Computed values

amorphous InGaZnO4 quenched at 270 K/ps, O atom (bonded to 2 In, 1 Ga and 1 Zn; 3.00 Å from the defect) at interstitial H (charge +1; as a hydroxyl; nearest metals Zn at 2.6 Å, Ga at 2.7 Å, In at 2.7 Å, Zn at 2.7 Å and Zn at 2.8 Å) | r2SCAN (remark: not checked against measurements; a learned potential made the glass; without the cell's charged background, about 0.2 eV higher per unit of positive charge; with the core hole its sign may differ) | O 1s binding energy shift without final-state effects, relative to the O average in the defect-free film: 0.25 eV | defect-induced initial-state shift in the O 1s binding energy of the same atom: 0.00 eV